Calculated properties

4H-SiC (P63mc), V on C's site, 4H polytype, quasi-cubic (k) C site, charge +3, V relaxed off the site, like an interstitial beside a vacancy
functional: r²SCAN + T-matrix
remark: not checked against measurements; the defect's scattering is probably a little low; a weak resonance can come from the cell's size
frequency of resonant phonon scattering: 4.5 THz